Computed values

When tetragonal Mn6GaGe (P4/mmm) (-1% (100) biaxial strain) is calculated with HSE06 hybrid DFT (remark: doubtful), the strain energy per atom is 1.277 meV atom⁻¹ and the average of the two in-plane principal stresses (tension taken as positive) is -1.363 GPa.

In experiments on unstrained KTaO3 (cubic, Pm-3m), the refractive index is 2.24 (single crystal, at 623 nm). We ran HSE06+BSE on KTaO3 (Pm-3m) (+1% biaxial strain in the (110) plane) and found that its real part of the complex refractive index at 589 nm with excitonic effects is 2.389.